| Formula | Symmetry | Functional | Remark | Result |
|---|---|---|---|---|
| film of InP(110) on CaPtO3(110) | - | r2SCAN+rVV10 with HSE06 band edges | - | valence band step from CaPtO3 to InP -0.307 eV; conduction band step from CaPtO3 to InP -2.03 eV |
| Sn(110)/hexagonal C(0001), fit 2 | - | r2SCAN+rVV10 | - | work of interfacial separation 0.297 J m-2; minimum interfacial distance 3.70 Å; work function difference (Sn minus C) 0.178 eV |
| amorphous Y0.9Si0.1O1.55 on 4H-SiC | - | r2SCAN with hybrid band edges | a learned potential made the glass; this method failed a lab check: barrier for electrons | ΔE_c (Y0.9Si0.1O1.55 relative to 4H-SiC) 0.667 eV |
| Fm-3m NbN(100) on Ia-3 Mg3P2(100) | - | r2SCAN+rVV10 | this method failed a lab check: work of separation | work of interfacial separation 1.03 J m-2 |
| I4/mmm In(110) on Fd-3m YPt2(111), fit 4 | - | r2SCAN+rVV10 | - | work of interfacial separation 2.25 J m-2; minimum interfacial distance 2.67 Å; work function difference (In minus YPt2) -0.883 eV |
| hexagonal intermetallic Zr3Ti2CuBi3 | P6_3/mcm | r2SCAN+rVV10 | - | ΔH_f -0.4 eV atom⁻¹ |
| cubic GeTe(110)/B2O3(01-11) | - | r2SCAN+rVV10 | - | work of interfacial separation 0.207 J m-2; minimum interfacial distance 3.26 Å; interface dipole Δ 0.0190 eV |
| In0.25Al0.1875Ga0.5625As–Al0.875Ga0.125As heterointerface (substrate: GaAs(001)) | - | HSE06 + SOC | - | conduction band step from In0.25Al0.1875Ga0.5625As to Al0.875Ga0.125As 0.206 eV; valence band step from Al0.875Ga0.125As to In0.25Al0.1875Ga0.5625As 0.495 eV; calculated bandgap of In0.25Al0.1875Ga0.5625As 1.26 eV; calculated bandgap of Al0.875Ga0.125As 1.96 eV |